Simulation summary

| crystal | symmetry | case | theory | remark | result |
|---|---|---|---|---|---|
| Sr6GeO8 | Fm-3m | (100) surface | r2SCAN | with the H2O split | adsorption energy of H2O at a cation site -1.84 eV |
| monoclinic potassium ditungstate (K2W2O7) | P21/c, No. 14 | - | r2SCAN | - | bulk modulus B0 60 GPa |
| trigonal Ba3Fe3Ge2NbO14 | P321, No. 150 | - | r2SCAN+U | - | atomic volume 15.0 Å^3/atom |
| trigonal AlCo3Mn2 | P-3m1, No. 164 | (10-12) surface | r2SCAN | - | work function 3.95 eV |
| orthorhombic cobalt dititanate (CoTi2O5) | Cmc21, No. 36 | - | r2SCAN+U | - | largest site-resolved magnetic moment 2.53 Bohr magnetons; magnetization 0.00 T; energy gain of the FM state over the most stable alternative spin configuration -26 meV per magnetic atom |
| monoclinic Rh3Ca2Si5 | C2/c, No. 15 | - | r2SCAN | - | ΔHf -0.84 eV/atom |
| orthorhombic Ti2CaBaO6 | Amm2, No. 38 | neutral O-site vacancy (V_O) | r2SCAN | - | vacancy-induced Δμ_tot 1.74 Bohr magnetons |
| orthorhombic InLuO3 | Ibca, No. 73 | - | an optimally tuned hybrid with spin-orbit coupling | - | calculated VBM–CBM gap 4.30 eV |
| ZrFe6Sn6 | P6/mmm | (0001) surface | r2SCAN | on (0001), C nearest to Sn, O to Fe, at a higher saddle than the lowest, with the bond at 1.24 Å | r2SCAN transition-state energy for CO2 dissociation 1.09 eV |
| monoclinic titanium(IV) carbonate (Ti(CO3)2) | P21/c, No. 14 | neutral O-site vacancy (V_O), O-rich | r2SCAN | - | formation energy E_f 4.36 eV |
| rhombohedral Ni3MnZrSc | R3m, No. 160 | - | r2SCAN | - | largest site-resolved magnetic moment 3.14 Bohr magnetons; magnetization 0.42 T; magnitude of the spin polarisation P at the Fermi energy 2 %; energy gain of the FM state over the most stable alternative spin configuration 62 meV per magnetic atom |
| GeSeS | P21/c | - | an optimally tuned hybrid with spin-orbit coupling | - | calculated VBM–CBM gap 3.13 eV |